Calculated properties

- Am3SbTe2 (Immm, #71): r2SCAN+rVV10 theoretical band gap in the semiconducting spin channel 0.96 eV